* AlCuAs₂P₂ (space group C2), biaxial ε∥ = -1.5%, (001) plane: PET-MAD-S 1.6 (machine-learned potential) atomic volume 18.8 Å³ per atom
* MnMoO₄ (space group Cmmm), at 5 gigapascals: DFT (PBE) computed band-gap energy 0.00 eV
* NbHf₅N₆ (space group C2/m): LAK (remark: doubtful: it includes the strain energy of another functional's geometry) formation energy -1.71 eV atom⁻¹
* cubic perovskite strontium ferrate(IV) (space group Pm-3m), ferromagnetic: DFT (PBE) electronic DOS in a window of about ±0.4 eV centered on the Fermi energy 0.256 states/eV per atom, degree of spin polarisation around EF -31.93 %, max. atomic spin moment ms 2.839 μ_B [measured: SrFeO3 (cubic perovskite, Pm-3m): ordered moment 2.7 μB (for Fe, spiral order, near-stoichiometric oxygen)]
* HfGe2SiO8 (space group Cmmm): DFT (PBEsol) atomic volume 9.7 Å³ per atom
* La4CuAlO8 (space group C2/m), +2.4% biaxial strain in the (010) plane: DFT (PBEsol) E_strain 9.996 meV/atom, ⟨σ∥⟩ (tension positive) 5.117 GPa
* Hf₂S₃Se (space group P3m1): rev-vdW-DF2 atomic volume 23.0 Å³ per atom
* phenacite-type germanium nitride, biaxial ε∥ = +1%, (0001) plane: DFT (PBE) CBM effective mass 0.24 m_0
* CoBr2, sheet: PET-OMat-S (machine-learned potential) frequency of the lowest Γ-point optical mode (negative values denote imaginary frequencies) 87.55 1/cm
* ZnCdSi₂O₆ (space group R3): HSE06@PBE computed band-gap energy 4.73 eV
* SnSiO4 (space group Cmmm), -1.2% biaxial strain in the (010) plane: DFT (PBEsol) unit-cell parameter a 6.203 Å, length of lattice vector b 6.454 Å, unit-cell parameter c 2.921 Å, crystallographic density Dx 5.986 g cm⁻³, average nearest-neighbor distance 1.825 Å, min. O–1NN distance 1.747 Å
* ZrSeS, ultrathin sheet: DFT (PBE) average nearest-neighbor distance 2.614 Å, distance between the outermost atomic planes 3.233 Å, unit-cell parameter a 6.476 Å, length of lattice vector b 11.22 Å, average of the 6 shortest interatomic distances from the Zr site 2.640 Å
* NbInS₄, ultrathin sheet: WC computed band-gap energy 0.20 eV
* GeSi₃ (space group P-3m1): GFN1-xTB (tight binding) atomic volume 22.6 Å³ per atom
* TmMnCu12 (space group Fm-3c): DFT (PBE) formation energy 0.00 eV atom⁻¹
* Al₃Co (space group Pm-3m), under uniaxial strain of -1.5% in the [111] direction: DFT (PBEsol) unit-cell parameter a 3.752 Å, crystallographic density Dx 4.400 g cm⁻³, average nearest-neighbor distance 2.636 Å, min. Co–1NN distance 2.636 Å, maximum first-shell bond length around cobalt 2.669 Å